| Compound | Symmetry | System | lab value | Theory | Remark | Result |
|---|---|---|---|---|---|---|
| monoclinic HfO2 | P2_1/c | defect pair of a H interstitial defect and a H interstitial defect, spin-polarized, total moment 1 μB at charge state -1 and 0 μB at charge state -2, not the lowest-energy structure but a metastable one at charge state -1 | - | hybrid DFT (HSE06) | one charge is never the lowest (negative U); it has rearranged away from the named sites; the pair isn't bound at some charges | E(−1/−2) - E_VBM 2.80 eV; E_CBM - E(−1/−2) 2.92 eV |
| β-Ga2O3 | C2/m | vacancy of Ga, on the Ga site with 4 O neighbours at a mean 1.84 Å, net spin 2 μB at charge -1 and 1 μB at charge -2, in a metastable form at charge -2 | - | DD-r2SCAN | one charge is never the lowest (negative U) | E(−1/−2) - E_VBM 3.06 eV; E_CBM - E(−1/−2) 2.48 eV |
| zinc blende BN | - | P interstitial defect | - | DD-RSH-CAM | a lower state may be missing; the guest may have taken a host atom's site; this method missed its lab check | E(+3/+1) - E_VBM 2.24 eV; E_CBM - E(+3/+1) 4.30 eV; E(+1/0) - E_VBM 5.13 eV; E_CBM - E(+1/0) 1.41 eV; E(0/−1) - E_VBM 6.01 eV; E_CBM - E(0/−1) 0.53 eV |
| monoclinic Al7InN8 | Cm | Si interstitial defect, atomically ordered alloy | - | r2SCAN with HSE06 band edges | a lower state may be missing; not converged with the cell's size; the host's gap may be too narrow | E(0/−1) - E_VBM 3.54 eV; E_CBM - E(0/−1) 0.99 eV |
| β-Si3N4 | P6_3/m | Ti interstitial defect, net spin moment: 1 μB for charge -1, 0 μB for charge -2 | - | DD-r2SCAN | one charge is never the lowest (negative U) | E(−1/−2) - E_VBM 5.40 eV; E_CBM - E(−1/−2) 1.55 eV |
| YAl3N4 | Cm | Zn on Y's site, an ordered alloy | - | hybrid DFT (HSE06) | a charge may not be stable; the host's gap may be too narrow; not checked against measurements | E(+1/0) - E_VBM 0.91 eV; E_CBM - E(+1/0) 2.83 eV; E(0/−1) - E_VBM 1.15 eV; E_CBM - E(0/−1) 2.59 eV |
| monoclinic ZrO2 | - | Co substitutional on Zr, most stable geometry for each charge state | - | DFT (r2SCAN) | not checked against measurements | E(−1/−2) - E_VBM 1.74 eV; dε(-1/-2)/dP, referenced to the VBM 25 meV/GPa; pressure derivative of the (-1/-2) level depth below the conduction-band minimum -25 meV/GPa |
| 3C-SiC | - | P interstitial defect | - | hybrid DFT (HSE06) | a lower state may be missing; an unsure finite-size correction; the guest may have taken a host atom's site; this method missed its lab check | E(+5/+3) - E_VBM 0.58 eV; E_CBM - E(+5/+3) 1.65 eV |
| interstitial O in amorphous Ga-Zn oxide (Ga:Zn = 5:1) | - | at a site where it rests at charge 0 as a peroxide ion, with O bonded to Ga at 1.94 Å, Ga at 2.27 Å, and O bonded to Ga at 1.92 Å, Zn at 2.25 Å, Ga at 2.32 Å | - | hybrid DFT (HSE06) | a learned potential made the glass; not checked against measurements, and a related check on crystals missed; one site in one model | E(0/−2) - E_VBM 1.52 eV |
| rhombohedral GaInZnO4 | R3m | H substitutional on O, Wyckoff 3a site, coordinated by 1 Ga and 3 Zn, mean neighbour distance 1.98 Å | - | HSE06 + a hydrogenic model with r2SCAN's band mass | the host's gap may be too narrow; this method missed its lab check | E(+1/0) - E_VBM 3.01 eV; E_CBM - E(+1/0) 0.03 eV |
| diamond-cubic Ge | Fd-3m | Ti on Ge's site, in its lowest form at each charge | Ge (Fd-3m): defect level above the valence band 0.028 eV (for Ti, single acceptor, 0/-, substitutional, corrected for Poole-Frenkel effect, DLTS) | hybrid DFT (HSE06) | - | E(0/−1) - E_VBM 0.36 eV; dε(0/-1)/dP, referenced to the VBM 16 meV/GPa; pressure derivative of the (0/-1) level depth below the conduction-band minimum 35 meV/GPa |
| c-BAs | - | Si substitutional on B | - | HSE06 + a hydrogenic model with r2SCAN's band mass | this method missed its lab check | E(+1/0) - E_VBM 1.78 eV; E_CBM - E(+1/0) 0.05 eV |
| alpha-Al2O3 | R-3c | Ni interstitial defect | - | G0W0 from r2SCAN + r2SCAN relaxation energies | a lower state may be missing; less sure for a partly filled d or f shell; an unsure finite-size correction; the carriers may be the host's own; a charge may not be stable; the host's gap may be too narrow; not converged with the cell's size; not checked against measurements | E(+4/+3) - E_VBM 0.94 eV |
| Cu interstitial in amorphous SiBCN with an H content of 8% | - | average of the lowest-energy sites of the cells | - | HSE06 on r2SCAN geometries | not checked against measurements; the glass is a bond-switching model; the guest binds to a flaw of the glass in some cells; an electronic state is unsure | E(+2/+1) - E_VBM 0.76 eV |
| bixbyite In2O3 | Ia-3 | Mo on In's site, on the 24d site with 6 O neighbours at a mean 2.19 Å | - | hybrid DFT (HSE06) | a lower state may be missing; less sure for a partly filled d or f shell; the host's gap may be too narrow | E(+3/+2) - E_VBM 1.61 eV; E_CBM - E(+3/+2) 0.99 eV; E(+2/+1) - E_VBM 2.27 eV; E_CBM - E(+2/+1) 0.34 eV |
| 2H-WSe2 | P63/mmc | interstitial Li | - | DD-RSH-CAM + a hydrogenic model with r2SCAN's band mass | a lower state may be missing; this method missed its lab check | E(+1/0) - E_VBM 1.45 eV; E_CBM - E(+1/0) 0.06 eV |
| c-Si | - | Mn on a lattice site, net spin moment: 2 μB for charge +1, 3 μB for charge 0 | Si (Fd-3m): defect level above the valence band 0.34 eV (for Mn, donor 0/+, substitutional), defect level below the conduction band 0.43 eV (for Mn, donor) | hybrid DFT (HSE06) | may be a broken-symmetry spin state | E(+1/0) - E_VBM 0.27 eV; E_CBM - E(+1/0) 0.87 eV |
| zinc blende BP | - | Ta substitutional on B | - | DD-RSH-CAM | spin-orbit coupling matters here, and is left out; less sure for a partly filled d or f shell; a charge may not be stable | E(+2/+1) - E_VBM 0.61 eV; E_CBM - E(+2/+1) 1.35 eV; E(+1/0) - E_VBM 0.72 eV; E_CBM - E(+1/0) 1.23 eV |
| triclinic ZrHfO4 | P-1 | B substitutional on O, ordered alloy, 2i site coordinated by 1 Hf, 2 Zr and 1 O, mean distance 2.20 Å | - | DD-RSH-CAM | - | E(+3/+1) - E_VBM 4.37 eV; E_CBM - E(+3/+1) 2.14 eV; E(+1/−1) - E_VBM 5.31 eV; E_CBM - E(+1/−1) 1.20 eV; E(−1/−3) - E_VBM 5.42 eV; E_CBM - E(−1/−3) 1.10 eV |
| interstitial O in a non-crystalline In-Ga-Zn mixed oxide (In:Ga:Zn = 3:2:1 by moles of metal) | - | at a site where it rests at charge 0 as a peroxide ion, with O bonded to Ga at 1.93 Å, In at 2.28 Å, and O bonded to In at 2.25 Å | - | HSE06 (relaxed in HSE06) | a learned potential made the glass; not checked against measurements, and a related check on crystals missed; one site in one model; includes a lasting rearrangement of the glass | E(0/−2) - E_VBM 1.81 eV |
| monoclinic Al7ScN8 | Cm | Cl substitutional on N, alloy with ordered site occupancy, 2a crystallographic site with 4 adjacent aluminum atoms, 1.94 Å away on average | - | DD-RSH-CAM | not converged with the cell's size | E(0/−1) - E_VBM 5.81 eV; E_CBM - E(0/−1) 0.21 eV |
| ZB InAs | - | Ag interstitial defect | - | r2SCAN+rVV10 with HSE06 band edges + a hydrogenic model with r2SCAN's band mass | a lower state may be missing; spin-orbit coupling matters here, and is left out; less sure for a partly filled d or f shell; this method missed its lab check | E(+1/0) - E_VBM 0.42 eV; E_CBM - E(+1/0) 0.00 eV |
| wurtzite AlN | P63mc | interstitial O | - | G0W0 from r2SCAN + r2SCAN relaxation energies | a lower state may be missing; the host's gap may be too narrow; not converged with the cell's size; not checked against measurements | E(+1/0) - E_VBM 0.96 eV; E(0/−2) - E_VBM 3.65 eV |
| O_i (intralayer) in free-standing monolayer 2H-MoS2 | - | - | - | r2SCAN+rVV10 + spin-orbit coupling | the same atoms are lower as another defect; such values missed their lab check | E(+1/0) - E_VBM -0.31 eV; E_CBM - E(+1/0) 2.04 eV; ε(+1/0) vs. vacuum -6.43 eV; E(0/−1) - E_VBM 2.09 eV; E_CBM - E(0/−1) -0.37 eV; ε(0/-1) vs. vacuum -4.03 eV |